PBE predicts that CNZr2 (R-3m) has a lattice constant a of 3.284 Å, a lattice constant c of 16.10 Å, a density of 6.903 g/cm³, a mean distance to the nearest neighbour of 2.319 Å and a shortest distance between two atoms of 2.315 Å.

PBE predicts that NiSe2Zn (R-3m) (-1.6% in-plane biaxial strain, (0001)-oriented (pseudocubic {111})) has a lattice constant a of 3.573 Å and a lattice constant c of 18.57 Å.

PBE+D3(BJ) gives the (010) surface of Mg2ZnO3 (C2/m) (4.5 Å film) an ionization potential of 4.96 eV.

PBE+D3 predicts that GaInMgO4 (R3m) (remark: doubtful: it includes the strain energy of another functional's geometry) has a formation energy of -1.97 eV per atom.